Calculated properties

Calculations on solid GeBr4 (molecular crystal, space group P21/c, 4 formula units per primitive cell) with PBE0-D4//rev-vdW-DF2 (remark: the same calculation in rev-vdW-DF2 missed its lab check on differences between like compounds; melting and decomposition are ignored) yield a decadic logarithm of the saturation pressure p_sat in Pa at -50 °C of -2.2, a decadic logarithm of the saturation pressure p_sat in Pa at 0 °C of 0.6, a decadic logarithm of the saturation pressure p_sat in Pa at 25 °C of 1.7, a decadic logarithm of the saturation pressure p_sat in Pa at 50 °C of 2.6 and a temperature at which the vapour pressure of the solid reaches 1 Torr of 310 K. With PBE0-D4//rev-vdW-DF2, we obtain for solid Ti2(C6H15NSi)2(NMe2)4 (C6H15NSi has SMILES CC[Si]([N-2])(CC)CC) (molecular solid, P21/c, 2 f.u. per primitive cell) (remark: the same calculation in rev-vdW-DF2 missed its lab check on differences between like compounds; melting and decomposition are ignored; this method overstates metal-organics' vapor pressures, on average over tenfold) a decadic logarithm of the saturation pressure p_sat in Pa at 25 °C of -3.7, a decadic logarithm of the saturation pressure p_sat in Pa at 200 °C of 4.0, a decadic logarithm of the saturation pressure p_sat in Pa at 250 °C of 5.2, a decadic logarithm of the saturation pressure p_sat in Pa at 300 °C of 6.2 and a temperature at which the vapour pressure of the solid reaches 1 Torr of 413 K. With PBE0-D4//rev-vdW-DF2, we obtain for Os3(CO)12 in the solid state (molecular solid, P21/c, 4 f.u. per primitive cell) (remark: the same calculation in rev-vdW-DF2 missed its lab check on differences between like compounds; melting and decomposition are ignored; this method overstates metal-organics' vapor pressures, on average over tenfold) a decadic logarithm of the saturation pressure p_sat in Pa at 25 °C of -2.8, a decadic logarithm of the saturation pressure p_sat in Pa at 75 °C of 0.3, a decadic logarithm of the saturation pressure p_sat in Pa at 125 °C of 2.6 and a temperature at which the vapour pressure of the solid reaches 1 Torr of 388 K. Calculations on solid Cu(S2CNMe2)2 (molecular solid, C2/c, 4 f.u. per primitive cell) with r²SCAN-D4//rev-vdW-DF2 (remark: the same calculation in rev-vdW-DF2 missed its lab check on differences between like compounds; melting and decomposition are ignored; this method overstates metal-organics' vapor pressures, on average over tenfold; a very soft mode may overstate the entropy and pressure) yield a decadic logarithm of the saturation pressure p_sat in Pa at 25 °C of -6.9, a decadic logarithm of the saturation pressure p_sat in Pa at 175 °C of 1.4, a decadic logarithm of the saturation pressure p_sat in Pa at 225 °C of 3.0, a decadic logarithm of the saturation pressure p_sat in Pa at 275 °C of 4.3 and a temperature at which the vapour pressure of the solid reaches 1 Torr of 470 K. Calculations on Pt(CH3COCHCOCH3)2 in solid form (molecular crystal, SG P-1, 1 f.u./primitive cell) with rev-vdW-DF2 (remark: this method missed its lab check on differences between like compounds; melting and decomposition are ignored; this method overstates metal-organics' vapor pressures, on average over tenfold; this functional's sublimation energies depend on the pseudopotentials) yield a decadic logarithm of the saturation pressure p_sat in Pa at 25 °C of -5.0, a decadic logarithm of the saturation pressure p_sat in Pa at 125 °C of 0.4, a decadic logarithm of the saturation pressure p_sat in Pa at 175 °C of 2.2, a decadic logarithm of the saturation pressure p_sat in Pa at 225 °C of 3.6 and a temperature at which the vapour pressure of the solid reaches 1 Torr of 447 K. With PBE0-D4//rev-vdW-DF2, we obtain for solid Ni(C6H14NO)2 (C6H14NO has SMILES CN(C)C(C)(C)C[O-]) (molecular solid, SG Pbca, 4 f.u./cell) (remark: the same calculation in rev-vdW-DF2 missed its lab check on differences between like compounds; melting and decomposition are ignored; this method overstates metal-organics' vapor pressures, on average over tenfold) a decadic logarithm of the saturation pressure p_sat in Pa at 25 °C of -1.9, a decadic logarithm of the saturation pressure p_sat in Pa at 125 °C of 2.7, a decadic logarithm of the saturation pressure p_sat in Pa at 175 °C of 4.2, a decadic logarithm of the saturation pressure p_sat in Pa at 225 °C of 5.4 and a temperature at which the vapour pressure of the solid reaches 1 Torr of 382 K. With rev-vdW-DF2, we obtain for solid Dy(iPr-guan)3 (molecular solid, P-1, 2 f.u. per primitive cell) (remark: this method missed its lab check on differences between like compounds; melting and decomposition are ignored; this method overstates metal-organics' vapor pressures, on average over tenfold; this functional's sublimation energies depend on the pseudopotentials) a decadic logarithm of the saturation pressure p_sat in Pa at 25 °C of -7.3, a decadic logarithm of the saturation pressure p_sat in Pa at 150 °C of 0.3, a decadic logarithm of the saturation pressure p_sat in Pa at 200 °C of 2.2, a decadic logarithm of the saturation pressure p_sat in Pa at 250 °C of 3.7 and a temperature at which the vapour pressure of the solid reaches 1 Torr of 471 K. Calculations on solid Ga(dmap)2Cl (molecular crystal, space group P-1, 2 formula units per primitive cell) with rev-vdW-DF2 (remark: this method missed its lab check on differences between like compounds; melting and decomposition are ignored; this method overstates metal-organics' vapor pressures, on average over tenfold; this functional's sublimation energies depend on the pseudopotentials) yield a decadic logarithm of the saturation pressure p_sat in Pa at 25 °C of -2.8, a decadic logarithm of the saturation pressure p_sat in Pa at 75 °C of 0.0, a decadic logarithm of the saturation pressure p_sat in Pa at 125 °C of 2.0, a decadic logarithm of the saturation pressure p_sat in Pa at 175 °C of 3.6 and a temperature at which the vapour pressure of the solid reaches 1 Torr of 401 K. With r²SCAN-D4//rev-vdW-DF2, we obtain for solid Ga(C4H11N)(Me)Cl2 (C4H11N has SMILES CC(C)(C)N) (molecular crystal, space group P212121, 4 formula units per primitive cell, hypothetical packing copied from the Al analogue) (remark: the same calculation in rev-vdW-DF2 missed its lab check on differences between like compounds; melting and decomposition are ignored; this method overstates metal-organics' vapor pressures, on average over tenfold) a decadic logarithm of the saturation pressure p_sat in Pa at 25 °C of -2.5, a decadic logarithm of the saturation pressure p_sat in Pa at 100 °C of 1.3, a decadic logarithm of the saturation pressure p_sat in Pa at 150 °C of 3.0, a decadic logarithm of the saturation pressure p_sat in Pa at 200 °C of 4.4 and a temperature at which the vapour pressure of the solid reaches 1 Torr of 396 K. With PBE0-D4//rev-vdW-DF2, we obtain for Co2(CO)8 in the solid state (molecular solid, P21/m, 4 f.u. per primitive cell) (remark: the same calculation in rev-vdW-DF2 missed its lab check on differences between like compounds; melting and decomposition are ignored; this method overstates metal-organics' vapor pressures, on average over tenfold) a decadic logarithm of the saturation pressure p_sat in Pa at -50 °C of -2.3, a decadic logarithm of the saturation pressure p_sat in Pa at 0 °C of 1.3, a decadic logarithm of the saturation pressure p_sat in Pa at 25 °C of 2.6, a decadic logarithm of the saturation pressure p_sat in Pa at 50 °C of 3.8 and a temperature at which the vapour pressure of the solid reaches 1 Torr of 288 K. With r²SCAN+rVV10//rev-vdW-DF2, we obtain for BBr3 in the solid state (molecular solid, P63/m, 2 f.u. per primitive cell) (remark: the same calculation in rev-vdW-DF2 missed its lab check on differences between like compounds; melting and decomposition are ignored; the crystal's vibrations may need more k-points) a decadic logarithm of the saturation pressure p_sat in Pa at -100 °C of -1.0, a decadic logarithm of the saturation pressure p_sat in Pa at -50 °C of 2.2, a decadic logarithm of the saturation pressure p_sat in Pa at 0 °C of 4.2, a decadic logarithm of the saturation pressure p_sat in Pa at 25 °C of 4.9 and a temperature at which the vapour pressure of the solid reaches 1 Torr of 222 K. With rev-vdW-DF2, we obtain for solid Ta4Cl16F4 (molecular crystal, space group I-4, 1 formula unit per primitive cell) (remark: this method missed its lab check on differences between like compounds; melting and decomposition are ignored; this functional's sublimation energies depend on the pseudopotentials) a decadic logarithm of the saturation pressure p_sat in Pa at 25 °C of -0.7, a decadic logarithm of the saturation pressure p_sat in Pa at 50 °C of 0.5, a decadic logarithm of the saturation pressure p_sat in Pa at 100 °C of 2.4, a decadic logarithm of the saturation pressure p_sat in Pa at 150 °C of 3.9 and a temperature at which the vapour pressure of the solid reaches 1 Torr of 365 K. Calculations on SbF3 in the solid state (molecular crystal, space group Ama2, 2 formula units per primitive cell) with r²SCAN-D4//rev-vdW-DF2 (remark: the same calculation in rev-vdW-DF2 missed its lab check on differences between like compounds; melting and decomposition are ignored; the crystal's bond lengths may be wrong, to judge by measurements) yield a decadic logarithm of the saturation pressure p_sat in Pa at 25 °C of -5.4, a decadic logarithm of the saturation pressure p_sat in Pa at 150 °C of 0.4, a decadic logarithm of the saturation pressure p_sat in Pa at 200 °C of 1.8, a decadic logarithm of the saturation pressure p_sat in Pa at 250 °C of 2.9 and a temperature at which the vapour pressure of the solid reaches 1 Torr of 487 K. Calculations on solid Si2H6S (SMILES [SiH3]S[SiH3]) (molecular crystal, space group Pbcn, 8 formula units per primitive cell) with PBE0-D4//rev-vdW-DF2 (remark: the same calculation in rev-vdW-DF2 missed its lab check on differences between like compounds; melting and decomposition are ignored) yield a decadic logarithm of the saturation pressure p_sat in Pa at -100 °C of -1.5, a decadic logarithm of the saturation pressure p_sat in Pa at -50 °C of 2.1, a decadic logarithm of the saturation pressure p_sat in Pa at 0 °C of 4.4, a decadic logarithm of the saturation pressure p_sat in Pa at 25 °C of 5.2 and a temperature at which the vapour pressure of the solid reaches 1 Torr of 224 K. With rev-vdW-DF2, we obtain for solid Ru(C9H12)(C10H8) (C9H12 has SMILES C1=CC2CC=CC(C1)C2, C10H8 has SMILES c1ccc2ccccc2c1) (molecular solid, P-1, 2 f.u. per primitive cell) (remark: this method missed its lab check on differences between like compounds; melting and decomposition are ignored; this method overstates metal-organics' vapor pressures, on average over tenfold; this functional's sublimation energies depend on the pseudopotentials) a decadic logarithm of the saturation pressure p_sat in Pa at 25 °C of -4.3, a decadic logarithm of the saturation pressure p_sat in Pa at 100 °C of -0.2, a decadic logarithm of the saturation pressure p_sat in Pa at 150 °C of 1.7, a decadic logarithm of the saturation pressure p_sat in Pa at 200 °C of 3.2 and a temperature at which the vapour pressure of the solid reaches 1 Torr of 435 K. Calculations on solid Ni(C12H28NP2Te)2 (C12H28NP2Te has SMILES CC(C)P(N=P([Te-])(C(C)C)C(C)C)C(C)C) (molecular crystal, space group P-1, 1 formula unit per primitive cell) with PBE0-D4//rev-vdW-DF2 (remark: the same calculation in rev-vdW-DF2 missed its lab check on differences between like compounds; melting and decomposition are ignored; this method overstates metal-organics' vapor pressures, on average over tenfold) yield a decadic logarithm of the saturation pressure p_sat in Pa at 25 °C of -8.1, a decadic logarithm of the saturation pressure p_sat in Pa at 225 °C of 3.5, a decadic logarithm of the saturation pressure p_sat in Pa at 275 °C of 5.0, a decadic logarithm of the saturation pressure p_sat in Pa at 325 °C of 6.3 and a temperature at which the vapour pressure of the solid reaches 1 Torr of 462 K.